Computed values

formula & space group & case & functional & remark & energy of formation [eV per atom] & expt. \\
\hline
Pb2GeSi5 & Cm & - & PET-OMat-S (machine-learned potential) & - & 0.29 & - \\
trigonal Ge2Sc2Te5 & No. 164 & - & r²SCAN & doubtful: it includes the strain energy of another functional's geometry & -0.75 & - \\
rhombohedral RhRu3 & No. 166 & - & GGA-PBE & - & 0.07 & - \\
Cd5Hg3Te8 & Cm & - & GGA-PBE & - & -0.34 & - \\
trigonal NiFeSe2 & No. 164 & - & GGA-PBEsol & - & -0.21 & - \\
tetragonal Hg3CdSeTe3 & No. 123 & - & PW91 & - & -0.21 & - \\
tetragonal SnCdO2 & No. 129 & - & rev-vdW-DF2 & - & -1.14 & - \\
monoclinic InSc5N6 & No. 12 & - & MACE-MPA-0 (machine-learned potential) & - & -1.59 & - \\
HfTiSe4 & I-4m2 & - & MACE-MPA-0 (machine-learned potential) & - & -1.04 & - \\
hexagonal AlScIn2O6 & No. 187 & - & r²SCAN & - & -2.64 & - \\
orthorhombic Ni9PdFeMn & No. 38 & - & WC & doubtful: it includes the strain energy of another functional's geometry & -0.04 & - \\
orthorhombic Nb3TaAs2N2 & No. 25 & - & GGA-PBE & doubtful: it includes the strain energy of another functional's geometry & -0.56 & - \\
trigonal Al3P2Sb & No. 156 & - & LDA & - & -0.42 & - \\
ZrTi3VN5 & I4mm & - & r²SCAN & doubtful: it includes the strain energy of another functional's geometry & -1.76 & - \\
rhombohedral SnGaMo3Zr3 & No. 146 & - & r2SCAN+rVV10 & doubtful: it includes the strain energy of another functional's geometry & -0.16 & - \\
orthorhombic ordered AlP0.8As0.2 & No. 44 & - & PET-OMat-S+D3(BJ) (machine-learned potential) & - & -0.54 & - \\
NbMoN2 & P-6m2 & - & PET-OMAD-S (machine-learned potential) & - & -0.94 & - \\
tetragonal MnCaS2 & No. 141 & - & GGA-PBE & - & -1.31 & - \\
monoclinic NiFeO2 & No. 12 & - & revPBE & - & -0.76 & - \\
trigonal Zn2CdMg3Te6 & No. 156 & - & MACE-MPA-0+D3(BJ) (machine-learned potential) & - & -0.57 & - \\
monoclinic PtTaTe4 & No. 10 & - & SCAN & doubtful: it includes the strain energy of another functional's geometry & -0.26 & - \\
cubic GaMg2Li & No. 225 & - & vdW-DF-C09 & - & -0.19 & - \\
monoclinic Ni4ZrSrP4 & No. 12 & - & GGA-PBEsol & - & -0.92 & - \\
cubic HfSi & No. 221 & - & GGA-PBE & doubtful: it includes the strain energy of another functional's geometry & -0.26 & HfSi (Pnma): formation enthalpy = -142.26 kJ/mol, or -0.73719 eV/atom \\
LaSbAl2O6 & I-42m & - & GGA-PBEsol & - & -2.76 & - \\
ordered MnSe0.5Te0.5 & - & freestanding sheet & GGA-PBEsol & not the ground state & -0.04 & - \\
tetragonal Pb2SbVO6 & No. 123 & - & GGA-PBE & doubtful: it includes the strain energy of another functional's geometry & -1.36 & - \\
monoclinic MoWNb2S8 & No. 8 & - & r2SCAN+rVV10 & doubtful: it includes the strain energy of another functional's geometry & -1.13 & - \\
trigonal Al4Hf8CN3 & No. 164 & - & GGA-PBE & doubtful: it includes the strain energy of another functional's geometry & -1.05 & - \\
monoclinic GaInS3 & No. 12 & - & r2SCAN+D4 & doubtful: it includes the strain energy of another functional's geometry & -0.73 & - \\
orthorhombic NbTaS5 & No. 31 & - & MACE-MPA-0+D3(BJ) (machine-learned potential) & doubtful: it relaxed to a cell whose proportions differ from the given one's by over 8% & -0.67 & - \\
monoclinic TaLaO4 & - & - & SevenNet-0 (machine-learned potential) & - & -3.30 & - \\